compound  symmetry  system  theory  strain averaged over the two transverse directions [%]
silver iron oxide  R-3m  +1.5% uniaxial strain along [1-100]  PBEsol  -0.576
VHfTaC3  P-3m1  -0.8% uniaxial strain along [0001]  PBE  0.195
hexagonal BaTiO3  P63/mmc  -2% uniaxial strain along [0001]  PBE  0.463
tetragonal germanium oxide  -  +1% uniaxial strain along [001]  PBEsol  -0.357